Computed values

PBEsol gives a (100) film of Br5PRb2 (film thickness ~12 Å, plane indexed on the ordered lattice, Cl replacing the outermost Br atoms) a computed direct band gap of 2.281 eV.
PBEsol predicts that the (1 1 1) face of Ba2H6Mg in #225 (18.4 Å slab) has a computed direct band gap of 2.459 eV.